First-principles data

Formula  Symmetry  System  Theory  Remark  Result
cubic scandium trialuminide (Al3Sc)  Pm-3m  Mg_Al at the (111) APB, with a 1/2[1-10] translation across the fault, measured from the value at its bulk site  PBEsol on rescaled r2SCAN geometries (VASP)  not checked against measurements  E_site at d = 1.1 Å from the fault center (neighbors: 8 Al, 4 Sc) 0.085 eV; E_site at d = 1.1 Å from the fault center (neighbors: 9 Al, 3 Sc) -0.256 eV
Mo(CO)6 adsorbed on silanol-terminated α-cristobalite SiO2(101), 4.9 single (non-geminal) silanols per nm²  -  molecular adsorption, coverage 0.61 nm⁻²  CCSD(T)-corrected RPA+rSE//r2SCAN+rVV10  not checked against measurements  binding energy to the surface (negative if bound) -0.49 eV
the gas-phase ligand exchange WF6 + SiH2I2 → WF5I + SiH2FI  -  -  PBE0-D3(BJ)//ωB97X-D3(BJ)  not checked against measurements  298 K reaction enthalpy 7.6 kJ mol⁻¹
corundum (aluminium oxide)  -  H–Zr defect pair (H(i)–Zr(Al)), charge 0, C3 symmetry, local vibrational mode: the 2nd highest of 2, 2-fold degenerate  HSE06 at r2SCAN's lattice  -  ν_harm 1187 cm-1
La/Al co-doped SrTiO3 perovskite (1 La replacing Sr and 1 Al replacing Ti per 4 f.u.)  -  +3% biaxially strained (001) film, most favorable arrangement found, P1 structure, a ≤ b in the pseudocubic setting, single-domain fixed-strain response at 0 K  DFT (LDA)  the same calculation in r2SCAN+rVV10 missed its lab check; for one orientation of the dopants; the cell is polar, so this may be a frozen ferroelectric's response; omits the quantum motion that keeps real SrTiO3 non-polar  effective dielectric constant perpendicular to the film plane over a ±1 MV/cm field range 43.5; induced out-of-plane polarisation at a field of 1 MV/cm, in the stiffer sense 3.74 μC/cm2; out-of-plane energy storage density at 1 MV/cm (stiffer polarity) 1.87 J/cm³
Ni vacancy on Ni-terminated δ-Ni2Si(100)  -  ideal bulk truncation, energetically most favorable termination  DFT-PBEsol  the same calculation in r2SCAN missed its lab check on pure metals' adatoms  Em (∥ [010]) 1.10 eV
B_Ru in Ru(10-11) (site depth 4.4 Å)  -  -  rev-vdW-DF2  -  z(B) − z(top atoms of clean surface) -4.85 Å; B displacement from the ideal lattice site 0.61 Å; distance between B and the closest Ru atom 2.21 Å; Bader effective charge of B -0.09 e; maximum atomic displacement d_max in the host 0.07 Å
gas-phase dissociative ionization e⁻ + HfCpH2 → HfCpH + H⁺ + 2 e⁻  -  -  CCSD(T)//ωB97X-D3(BJ)  not checked against measurements; a ground state's spin is unsure; a structure keeps a stray imaginary mode  thermochemical threshold Eth(0 K) 16.72 eV
interstitial H in amorphous In-Zn oxide (In:Zn = 2:1)  -  mean over sites  HISS  a learned potential made the glass; not checked against measurements; some of its traps are shallow in r2SCAN, and may ionise in a larger cell  (-/+) transition level below the conduction band -0.75 eV; energy separation EC − ET for the +1/-1 transition, each charge state having made any downhill hop -0.76 eV; Ec − E(+1/-1) (q = -1: hydride only) -1.01 eV
HfO2/SiO2:N/Si(001)  -  O atom (bonded to 2 Si at 1.65 to 1.67 Å with an angle of 145°; 3.5 Å from the defect's centre; 1.2 Å into the amorphous SiO2 from the Si/SiO2 interface at the channel's lower face) at a Si dangling bond (backed by three Si) (charge +1; 0.8 Å into the Si from the Si/SiO2 interface at the channel's lower face) in a stack  HSE06 ΔSCF  atoms' shifts narrowly missed their lab check; one small model of the interface  O 1s XPS chemical shift from the mean line inside the amorphous SiO2 on the top face of the channel in the defect-free stack -0.04 eV
W at the coincidence interface of Ru(0001) with β-Si3N4(0001)  -  areal solute density 1/1.58 nm⁻², commensurate 25:3 surface cells, θ = 30°, ε(Si3N4) = 2.6%, 2.6%  RPBE  the same calculation in r2SCAN missed its lab check; an idealized interface, with no sites tried inside the Si3N4; includes a transfer of charge that parted faces wouldn't have  Δ(2γ_int) per solute atom in the Rice-Wang model, solute on the Si3N4 fracture surface (negative = embrittling) 3.15 eV
F atom transfer from adsorbed SiFI to the Si-terminated CoSi2(111) surface, leaving SiI*  -  -  RPBE//rev-vdW-DF2  -  intrinsic activation energy of the surface step, from the adsorbed reactant 0.85 eV
clean Cu(110) surface  -  etch step HBr(g) → Br (on 2 Cu) + H (on 3 Cu) (HBr breaking its H-Br bond), in-plane supercell area: 1.08 nm2  RPBE//r2SCAN+rVV10  not checked against measurements  energy change from the separated reactants to the product -1.18 eV
gaseous HO2⁺  -  triplet, cation of: hydroperoxyl radical  r2SCAN-D4//ωB97X-D3(BJ)  the singlet is spin-contaminated, so the true gap may differ much  singlet–triplet splitting ΔEST (singlet minus triplet, no ZPE) 0.32 eV
single-electron reduction of the [Fe(C3H2O4)(H2O)4]⁺ cation to its neutral form in water  -  ligand, in any protonation state: malonate  LC-ωPBE-D3(BJ)/SMD//B3LYP-D4 with no outer waters and a literature proton hydration energy  the same calculation in ωB97M-V/SMD missed its lab check; the method's mean absolute error on like measurements is 0.44 V  standard reduction potential vs. SHE 1.04 V
α-PbO2-type TiO2 co-doped with 2 Sc on Ti sites and 2 Cl on O sites in 8 formula units  -  energetically most favorable arrangement found, stress-free cell (P-1)  r2SCAN+rVV10  not checked against measurements; the α-PbO2-type cell is partly reconstructed; the α-PbO2-type cell's phonons weren't tested  mean distance between titanium and its coordinating neighbours 1.909 Å; effective coordination number of Ti 4.8; mean distance between scandium and its coordinating neighbours 2.118 Å; effective coordination number of Sc 4.9